{"compound": "MgAs4", "space_group": "P41212", "method": "HSE06", "calculated least direct gap [eV]": 1.48}
{"compound": "BaAl₂Ge₂ (barium aluminum germanide)", "space_group": "I4/mmm, No. 139", "system": "(1 0 5) facet", "method": "PBEsol", "work function [eV]": 3.3}
{"compound": "Ta₃Ru₂ intermetallic", "space_group": "P4/nmm, No. 129", "method": "r2SCAN", "volume [Å³/atom]": 16}
{"compound": "Ga₃Al₃O₈ (gallium aluminum oxide)", "space_group": "Cm, No. 8", "system": "temperature: 300", "method": "Boltzmann equation in the hybrid HSE06", "mean width of the phonons, as a share of their frequency, in HSE06 at 300 K [%]": 1.7, "share of the lattice thermal conductivity that is tunnelling between modes at 300 K by the Boltzmann equation in HSE06 [%]": 12.96}
{"compound": "As₄Br₂Cl₄F₇K₃O", "space_group": "P1, No. 1", "system": "gap: HSE06, wavelength: 589, thickness: 500", "method": "an independent-particle absorption spectrum (r2SCAN, shifted to HSE06's gap)", "calculated height of the onset of absorption above the band gap [eV]": 0.01, "refractive index at 589 nm": 1.68, "birefringence at 589 nm": 0.347}
{"compound": "K₂S₄Si", "space_group": "C2, No. 5", "method": "r2SCAN", "shear modulus [GPa]": 6, "Young's modulus [GPa]": 16}
{"compound": "Fe₃Cu₂Au₃ intermetallic", "space_group": "P4/mmm, No. 123", "method": "r2SCAN", "remark": "the magnetic order is undecided", "net magnetic moment [μB/atom]": 0.0}
{"compound": "O₄Rh₂Zn spinel", "method": "r2SCAN", "bulk modulus [GPa]": 201}
{"compound": "ScNbB4", "space_group": "P6/mmm", "method": "r2SCAN", "formation energy [eV/atom]": -0.9}
{"compound": "OSc₃Si", "space_group": "Pm3̄m, No. 221", "method": "PBEsol", "density [g/cm³]": 3.83, "energy above competing phases [meV/atom]": 87, "states at Fermi level [per eV per atom]": 0.94}
{"compound": "LaNiO2(O2)", "space_group": "P-1", "method": "r2SCAN+U", "largest atomic moment [μB]": 0.92, "magnetisation [T]": 0.00, "lead of parallel spins over the best other order [meV per magnetic atom]": -5}
{"compound": "Tl2ReTcS4", "space_group": "P1", "method": "r2SCAN+rVV10", "shear modulus [GPa]": 11, "Young's modulus [GPa]": 29}